Computed values

We ran PBEsol on ZrTaHf6 in Amm2 and found that its mean atomic volume is 21 Å3/atom.

When InSn2TaO6 in Fm-3m, cubic is calculated with SevenNet-0 (machine-learned potential), the mean atomic volume is 14 Å3/atom.